Computed values

Q: What does PBEsol give for Fe2 Ni1 Zr3 (space group I4/mmm)?
A: The ΔE_f is -0.27 eV per atom.

Task: estimate the LDA result for Ca1 N2 Sn1 (space group P4/nmm).
Answer: ΔE_f -0.56 eV per atom

Q: What does LDA give for NiAlGe (space group F-43m)?
A: The ΔE_f is -0.49 eV per atom.

Q: What does HSE06 give for Al4 As4 Ga1 In1 P2 (space group C2/m) (remark: doubtful: it includes the strain energy of another functional's geometry)?
A: The ΔE_f is -0.20 eV per atom.

Task: estimate the PBEsol result for Be3 Hg1 S3 Te1 (space group P3m1).
Answer: ΔE_f -0.54 eV per atom

Task: estimate the BLYP result for CaPb2Te3 (space group Immm) (remark: doubtful: it includes the strain energy of another functional's geometry).
Answer: ΔE_f -0.87 eV per atom

Q: What does BEEF-vdW give for CrPt2Cd (space group P4/mmm)?
A: The ΔE_f is -0.28 eV per atom.

Task: estimate the r2SCAN result for Ba1 Pt3 Si1 (space group P4/nmm).
Answer: ΔE_f -0.83 eV per atom

Task: estimate the PET-MAD-S 1.6+D3(BJ) (machine-learned potential) result for Cl1 I1 Zr1 (space group P1) (P1 order).
Answer: ΔE_f -1.60 eV per atom

Q: What does PBEsol give for Ba1 Hg1 In1 (space group C2/m)?
A: The ΔE_f is -0.55 eV per atom.

Task: estimate the MS-B86bl result for Co1 P2 Sr1 V1 (space group I-4m2) (remark: doubtful: it includes the strain energy of another functional's geometry).
Answer: ΔE_f -0.78 eV per atom

Task: estimate the SCAN result for AsVO4 (space group I41/a).
Answer: ΔE_f -1.82 eV per atom

Task: estimate the SevenNet-l3i5 (machine-learned potential) result for Nb1 Pt2 W1 (space group Cmmm).
Answer: ΔE_f -0.42 eV per atom

Q: What does LAK give for Ge1 Sc2 Se2 Te2 (space group R-3m) (remark: doubtful: it includes the strain energy of another functional's geometry)?
A: The ΔE_f is -0.56 eV per atom.

Q: What does LDA give for Na2TaBiSe6 (space group R-3) (remark: doubtful: it includes the strain energy of another functional's geometry)?
A: The ΔE_f is -0.48 eV per atom.

Task: estimate the mBEEF result for Ag1 Ga2 Pd1 (space group P4/mmm).
Answer: ΔE_f -0.31 eV per atom